Computed values

| compound | system | theory | remark | result |
|---|---|---|---|---|
| interstitial O in amorphous InGaZnO4 (cooled at 3 K/ps) | at a site where it rests at charge 0 as a peroxide ion, with O bonded to Ga at 1.89 Å, In at 2.19 Å, and O bonded to Zn at 1.96 Å, In at 2.25 Å, Ga at 2.33 Å, Fermi level at the conduction band minimum, against ½O2 | DFT-HSE06 | a learned potential made the glass; not checked against measurements, and a related check on crystals missed; a single hole may be bound too weakly; one site in one model | ΔEf (charge -1) 0.23 eV |
| cyclo[C(CHCH3)CHCHCHCHCH] adsorbed on Ru(0001) | - | rev-vdW-DF2 | this method missed its lab check | formation energy relative to CH₄(g) and H₂(g) 4.89 eV |
| atomic Si adsorbed on Rh(111) precovered with 7.0 SiCl per nm² | 1.01 nm² cell | r²SCAN+rVV10//rev-vdW-DF2 | the same calculation in rev-vdW-DF2 missed its lab check on clean surfaces; the slab's lower magnetic state isn't used | formation energy relative to SiH₄(g) and H₂(g) -1.39 eV; ΔE_ads relative to the clean surface (positive = weaker adsorption) 0.16 eV |
| CH₃CCH₂ on Ni/Si-terminated NiSi(111) with 13.0 preadsorbed Si atoms per nm² | 1.16 nm² cell | optB88-vdW//rev-vdW-DF2 | the same calculation in rev-vdW-DF2 missed its lab check on clean surfaces | formation energy relative to CH₄(g) and H₂(g) 1.50 eV; ΔE_ads relative to the clean surface (positive = weaker adsorption) 0.15 eV |
| CHCHCHCH(C)O adsorbed on Mo(111) | - | r²SCAN+rVV10//rev-vdW-DF2 | the same calculation in rev-vdW-DF2 missed its lab check | ΔE_form with CH₄, H₂O and H₂ gases as the energy reference 3.96 eV |
| SiI2CH2CHCH2 adsorbed on Ni-terminated δ-Ni2Si(100) (axes b < a < c) | - | optB88-vdW//rev-vdW-DF2 | the same calculation in rev-vdW-DF2 missed its lab check | formation energy ΔEf with respect to gaseous CH₄, SiH₄, HI and H₂ -1.85 eV |
| IrO(CH₂CHCHCH₂) adsorbed on the Ir(111) surface | - | rev-vdW-DF2 | this method missed its lab check | reaction energy to form it from solid iridium and gaseous CH₄, H₂O and H₂ 4.18 eV |
| CCHCC adsorbed on W(110) | - | r²SCAN+rVV10//rev-vdW-DF2 | the same calculation in rev-vdW-DF2 missed its lab check | formation energy relative to CH₄(g) and H₂(g) 3.60 eV |
| SiHCl(ads) on TiSi₂(021) (C49 structure, Si termination, a < c < b) | - | optB88-vdW//rev-vdW-DF2 | the same calculation in rev-vdW-DF2 missed its lab check | ΔE_form with SiH₄, HCl and H₂ gases as the energy reference -1.45 eV |
| SiN adsorbate on NiSi₂(111), Si-terminated | - | rev-vdW-DF2 | this method missed its lab check | ΔE_form with NH₃, SiH₄ and H₂ gases as the energy reference 0.53 eV |
| AlH(CH₃O) adsorbate on Al₃Ta(110), Al-terminated | - | rev-vdW-DF2 | this method missed its lab check | reaction energy to form it from solid aluminum and gaseous CH₄, H₂O and H₂ -0.64 eV |